First-principles data

MACE-MPA-0 (machine-learned potential) gives SnBi2HfO6 [R3] a wavenumber of the lowest-lying optical phonon at the Brillouin zone centre (negative if imaginary) of 58.00 1/cm.